## alpha-quartz silicon dioxide (P3_221), pair made of an aluminum-on-silicon substitution and a germanium-on-silicon substitution, spin-1/2 center with charge 0 and roughly C1 symmetry
DD-PBE0 on HSE06 geometries results
remark: HSE06, which gave the structure, may spread the hole too far
sum of Al atomic spin populations: -0.01 electrons
sum of Ge atomic spin populations: -0.01 electrons
sum of O atomic spin populations: 1.02 electrons
sum of Si atomic spin populations: 0.00 electrons

## hcp Ru (50-52)[1-210] symmetric tilt boundary
r2SCAN + Landauer transport results
remark: this method missed its lab check; may not be converged
specific resistance (resistance × area): 0.766 fΩ m²
R̄: 53.1 %
Landauer conductance per unit area: 0.6930 ×10¹⁵ S/m²

## InGaZnO4 (P2/m), N on O's site, with its cations ordered, on the O site with 2 Ga + 2 Zn neighbours at a mean 1.99 Å, net spin 2 μB at charge +3 and 1 μB at charge +2
DD-r2SCAN results
remark: one charge is never the lowest (negative U); the spin is unsure; an unsure charge correction
trap level E_t − E_v (+3/+2): 1.66 eV
trap depth E_c − E_t (+3/+2): 2.43 eV

## baddeleyite-type hafnium dioxide, vanadium-on-hafnium substitution, μ_tot(q = -1) = 2 μB, μ_tot(q = -2) = 3 μB
HSE06 results
ΔQ in the one-dimensional configuration coordinate diagram (-1/-2): 2.18 amu^½ Å
largest atom displacement on changing charge state, -1/-2: 0.22 Å